GW (G0W0 from HSE06) run on SnAs4Te7 (P-3m1) finished: computed least direct gap = 0.44 eV
G0W0 from HSE06 run on chalcopyrite AgInS2 (I-42d, tetragonal), at the r2SCAN geometry finished: computed least direct gap = 1.98 eV [experiment: band gap = 1.87 eV (tetragonal chalcopyrite)]
GW (G0W0 from HSE06) run on Ag2HgSnSe3S (Cm, monoclinic) finished: computed least direct gap = 0.92 eV, computed band gap with spin-orbit coupling = 0.89 eV, computed least direct gap with spin-orbit coupling = 0.91 eV
GW (G0W0 from r²SCAN) run on hexagonal LaPO4 finished: computed least direct gap = 8.19 eV, computed band gap with spin-orbit coupling = 8.14 eV, computed least direct gap with spin-orbit coupling = 8.14 eV [experiment: LaPO4 (P21/c): band gap = 8.7 eV]